Computed values

Within HISS, the Cd2Hg3S2Te3 (11-20) surface (space group #160) (slab thickness = 8.8 Å) is found to have an electron affinity χ of 4.04 eV.
A 2D slab of CdMn2Br6 (space group #162) (number of layers: 2) was studied in hybrid DFT (HSE06), where its electron affinity χ equals 3.26 eV.
The (100) surface of InTaO4 (space group Cmmm) (6.8 Å film) was studied in hybrid DFT (HSE06), where its electron affinity χ equals 5.28 eV.
A 2D slab of InTe (indium monotelluride) was studied in hybrid DFT (HSE06), where its electron affinity χ equals 3.72 eV.
A 2D slab of WMoS3Te (space group #6) (number of layers: 2) was studied in r2SCAN+rVV10, where its electron affinity χ equals 4.65 eV.
Within DFT-PBEsol, the Cd4SSe2Te (100) surface (space group #121) (slab thickness = 9.2 Å) (remark: doubtful: the cell's symmetry or starting geometry may have kept it from a lower structure) is found to have an electron affinity χ of 4.32 eV.
Within HSE06+D3, a 2D slab of Sn3O4 (tritin tetroxide) (space group #14) (number of layers: 2) is found to have an electron affinity χ of 2.76 eV.
Within DFT (r2SCAN), the BaHfAs2 (11-20) surface (space group #166) (slab thickness = 8.0 Å) is found to have an electron affinity χ of 2.94 eV.
A (11-20) film of Sr2AsI (about 9 Å thick (on the ordered crystal's own axes), with N for the outermost As) was studied in DFT (r2SCAN), where its electron affinity χ equals 1.34 eV.
Within DFT (r2SCAN), the (010) surface of Cd4HgS3Te2 (space group Cm) (6.5 Å film) is found to have an electron affinity χ of 3.88 eV.
Within rev-vdW-DF2, a sheet of Cu2CrSe4 (space group P-42m) (1 layer) is found to have an electron affinity χ of 4.94 eV.
Within DFT-PBEsol, the In2BSb3 (100) surface (space group #119) (slab thickness = 4.2 Å) is found to have an electron affinity χ of 4.16 eV.
A 2D slab of TaGaOCl4 (space group #5) (number of layers: 1) was studied in r2SCAN+rVV10, where its electron affinity χ equals 5.01 eV.
Within PBEsol+D3, a (010)-cut slab of MgCd4Se5 (parent-cubic {110} orientation, thickness of about 9 Å, with replacement of the outermost selenium by sulfur) is found to have an electron affinity χ of 4.37 eV.
Within HISS, the (001) surface of TlHgCl3 (space group Pnma) (13.9 Å film) is found to have an electron affinity χ of 3.03 eV.
A sheet of GeO (space group Pca21) (1 layer) was studied in TM (remark: doubtful: the result may have an error that comes from the set-up or the analysis), where its electron affinity χ equals 3.05 eV.
Within HSE03+SOC, the (001) surface of NbSeI (space group F-43m) (10.7 Å film) (remark: doubtful: this k-mesh is coarse for a metal) is found to have an electron affinity χ of 4.28 eV.
Within hybrid DFT (HSE06), the Ag2HgGeS2Se2 (110) surface (space group #42) (slab thickness = 14.4 Å) is found to have an electron affinity χ of 5.24 eV.
Within vdW-DF3-opt2, a 2D slab of ZrSSe (space group #10) (number of layers: 4) is found to have an electron affinity χ of 5.60 eV.
The (010) surface of Sc2Zr2O7 (space group C2/m) (8.9 Å film) was studied in rSCAN, where its electron affinity χ equals 2.81 eV.
Within HISS+SOC, the (010) face of CdTe (cadmium telluride) (space group #61) (slab thickness = 9.2 Å) is found to have an electron affinity χ of 3.48 eV. Experimentally, CdTe (cubic, F-43m) has an electron affinity of 4.28 eV.
the perovskite gadolinium nickelate (100) surface (space group #62) (slab thickness = 5.5 Å) was studied in hybrid DFT (HSE06), where its electron affinity χ equals 5.25 eV.
A tellurium-on-chlorine substitution in a sheet of ScOCl (scandium oxychloride) (substitution level 1/8) was studied in HISS (remark: doubtful), where its electron affinity χ equals 5.40 eV.
The (010) surface of Cu2GeS2Se (space group Imm2) (5.6 Å film) was studied in DFT (r2SCAN), where its electron affinity χ equals 4.59 eV.